Simulation summary

crystal & symmetry & method & remark & result \\
\hline
trigonal cobalticyanic acid & P$\bar{3}$1m, no. 162 & HSE & - & computed min. direct gap 6.77 eV \\
monoclinic Ge1 S5 Sc5 & C2/m, no. 12 & r2SCAN+rVV10 & - & compression modulus 86 GPa \\
tetragonal Pd1 Ru1 Zr4 & P4/mcc, no. 124 & r²SCAN & - & transport spin polarization (negative if minority spins dominate) 0.00 %; ħω_p (minimum over directions) 2.39 eV; maximum plasma frequency over all directions 2.45 eV; ρλ product 20.9 10⁻¹⁶ Ω m²; resistivity–mean free path product along the most favorable axis 20.6 10⁻¹⁶ Ω m²; ρ$_{0λ}$ along the worst transport axis 21.0 10⁻¹⁶ Ω m² \\
monoclinic Ba2 In1 Li2 & C2/c, no. 15 & r²SCAN & the magnetic order is undecided & magnetic moment per atom 0.18 μB/atom \\